## I loss from TiI3* to give TiI2* and I* on the Si-terminated (210) facet of TiSi (axis convention b < c < a)
harmonic transition-state theory on rev-vdW-DF2 results
remark: this method missed its lab check on barriers
log10 of the forward rate constant in s⁻¹ at 200 °C: 7.1
log10 of the forward rate constant in s⁻¹ at 300 °C: 8.0
log10 of the forward rate constant in s⁻¹ at 400 °C: 8.7
log10 of the reverse rate coefficient in s⁻¹ per surface site at 300 °C, for unit coverages of the reacting species: 12.6